GeN₄Si₂ (space group Cc) by DFT (PBE) (remark: doubtful: it includes the strain energy of another functional's geometry) => formation energy from the elements -0.73 eV atom⁻¹
rock-salt PSn by DFT (PBE) => formation energy from the elements -0.02 eV atom⁻¹
Al₉NbTaTi (space group Cm) by SevenNet-0 (machine-learned potential) => formation energy from the elements -0.38 eV atom⁻¹
Ge₂N₄Sn (space group I-42d) by r2SCAN meta-GGA => formation energy from the elements 0.02 eV atom⁻¹
AlB2N2P (space group Cm) by PBE+D3(BJ) => formation energy from the elements -0.49 eV atom⁻¹
cubic AsB (space group F-43m) by PET-OMAD-S+D3(BJ) (machine-learned potential) => formation energy from the elements -0.03 eV atom⁻¹
AlCo₂Fe₃ (space group P4/mmm) by DFT (PBEsol) => formation energy from the elements -0.10 eV atom⁻¹
C₃Hf₂Ti (space group P-3m1) by PET-MAD-S 1.6 (machine-learned potential) => formation energy from the elements -1.08 eV atom⁻¹